Simulation summary

monoclinic Co2Hf3Ge4 (C2/m), (0 1 0) face, 7.9 Å film by PBEsol => mean nearest-neighbour (NN) spacing 2.434 Å, extent of the slab's atomic coordinates along the surface normal 6.378 Å, minimum interatomic distance 2.248 Å
YCuIn (P-62m), (10-10) surface, 19.3 Å film by r²SCAN => mean nearest-neighbour (NN) spacing 2.813 Å, extent of the slab's atomic coordinates along the surface normal 17.85 Å, minimum interatomic distance 2.717 Å
hexagonal Zr6PdSe2 (P-62m), (10-10) face, 6.4 Å film by r²SCAN => mean nearest-neighbour (NN) spacing 2.768 Å, extent of the slab's atomic coordinates along the surface normal 4.793 Å, minimum interatomic distance 2.682 Å
LiLaAg2P2 (P-3m1), (10-10) surface, 11.1 Å film by PBEsol => mean nearest-neighbour (NN) spacing 2.568 Å, extent of the slab's atomic coordinates along the surface normal 9.667 Å, minimum interatomic distance 2.407 Å
1T-PdSe2, (11-20) face, 7.5 Å film by r²SCAN => mean nearest-neighbour (NN) spacing 2.481 Å, extent of the slab's atomic coordinates along the surface normal 6.119 Å, minimum interatomic distance 2.414 Å
Co2AlGe2, (0001)-oriented slab, about 9 Å thick (on the ordered crystal's own axes), with Sn for the outermost Ge by PBEsol => mean nearest-neighbour (NN) spacing 2.410 Å, thickness t measured between outermost atomic centres 8.431 Å, d_NN between a substituted site and the rest of the film 2.577 Å
monoclinic Zr4SnSe10 (C2/m), 2D sheet, 2 layers by HSE06+D3 => mean nearest-neighbour (NN) spacing 2.664 Å, thickness t measured between outermost atomic centres 9.819 Å, mean interlayer distance 6.370 Å
orthorhombic GaAl2As3 (Cmc21), (1 0 0) face, 12.0 Å film by HSE06 => mean nearest-neighbour (NN) spacing 2.435 Å, extent of the slab's atomic coordinates along the surface normal 10.44 Å, minimum interatomic distance 2.400 Å
orthorhombic Nb8Fe (Fmmm), (0 0 1) face, 13.6 Å film by r²SCAN => mean nearest-neighbour (NN) spacing 2.705 Å, extent of the slab's atomic coordinates along the surface normal 11.36 Å, minimum interatomic distance 2.627 Å
tetragonal BaRuP (P4/nmm), (1 0 1) face, 7.4 Å film by r²SCAN => mean nearest-neighbour (NN) spacing 2.573 Å, extent of the slab's atomic coordinates along the surface normal 6.328 Å, minimum interatomic distance 2.290 Å
orthorhombic FeN2 (Pnnm), (0 1 0) face, 6.8 Å film by r²SCAN => mean nearest-neighbour (NN) spacing 1.488 Å, extent of the slab's atomic coordinates along the surface normal 5.236 Å, minimum interatomic distance 1.262 Å
rhombohedral Mg2Pd3Sn2 (R3m), (11-20) face, 4.5 Å film by r²SCAN => mean nearest-neighbour (NN) spacing 2.648 Å, extent of the slab's atomic coordinates along the surface normal 2.478 Å, minimum interatomic distance 2.600 Å